## Er5TlGa2 (I4/mcm, tetragonal)
DFT (r2SCAN) results
K0: 67 GPa

## CaBe2(NH3)2F6 (P-3)
r2SCAN+rVV10 results
K0: 30 GPa

## MnIrSi (Pnma, orthorhombic)
DFT (r2SCAN) results
K0: 181 GPa

## SrIr4Al2Si2 (I4/mmm)
DFT (r2SCAN) results
K0: 162 GPa

## Zr13Te18 (P-31m, trigonal)
r2SCAN+D3 results
K0: 50 GPa

## Rh2BiSb (P21/m)
r2SCAN+D4 results
K0: 136 GPa

## RbLa2PS2 (P-3m1, trigonal)
r2SCAN+rVV10 results
K0: 50 GPa

## Ta6In3C4 (P-6m2, hexagonal)
DFT (r2SCAN) results
K0: 195 GPa

## Cu2ReCl6 (P21/c)
r2SCAN+rVV10 results
K0: 16 GPa

## SrZr4C4O (P4/nmm)
DFT (r2SCAN) results
K0: 157 GPa

## Cu3Al (I4/mmm, tetragonal)
DFT (r2SCAN) results
K0: 152 GPa

## Ti2Nb2SiB6 (P-6m2, hexagonal)
DFT (r2SCAN) results
K0: 247 GPa

## Ac2MgO4 (I4/mmm, tetragonal)
DFT (r2SCAN) results
K0: 141 GPa

## Co3Ga2Ge (Pmma, orthorhombic)
DFT (r2SCAN) results
K0: 178 GPa

## Ga2SeS (R3m, rhombohedral)
DFT (r2SCAN) results
K0: 24 GPa

## Zn3Au2O6 (Cccm, orthorhombic)
DFT (r2SCAN) results
K0: 103 GPa

## zinc indium telluride (I-4, tetragonal)
DFT-PBEsol results
K0: 29 GPa

## N3S4O2F (P21/c)
r2SCAN+rVV10 results
K0: 15 GPa

## TaWCuAl3 (P6_3mc, hexagonal)
DFT (r2SCAN) results
K0: 189 GPa

## ScAl(BO3)2 (P2/c)
DFT (r2SCAN) results
K0: 197 GPa

## In4Nb7Mo5O24 (Amm2, orthorhombic)
DFT (r2SCAN) results
K0: 82 GPa

## ZrTaSi2PS (P4/nmm)
DFT (r2SCAN) results
K0: 156 GPa

## TlHf21Sb13N15 (R3, rhombohedral)
DFT (r2SCAN) results
K0: 39 GPa

## KNb2Ni8Bi2 (I4/mmm)
DFT (r2SCAN) results
K0: 76 GPa

## Ir3PtSn4 (P63/mmc)
DFT (r2SCAN) results
K0: 165 GPa

## La2CuO2(O2)2 (P-1, triclinic)
r2SCAN+U+rVV10 results
K0: 142 GPa

## Ca3Lu2Ge5 (Pbcm, orthorhombic)
DFT (r2SCAN) results
K0: 65 GPa

## Cs2Au2TiTe4 (P42/mcm)
r2SCAN+rVV10 results
K0: 28 GPa

## CuScTi2S6 (I4_1/amd, tetragonal)
DFT (r2SCAN) results
K0: 76 GPa

## CuNi16IrO18 (P312, trigonal)
r2SCAN+U results
K0: 209 GPa

## KNaMgSnSe4 (P422, tetragonal)
r2SCAN+rVV10 results
K0: 28 GPa

## La2MgHfO6 (P21/c)
DFT (r2SCAN) results
K0: 151 GPa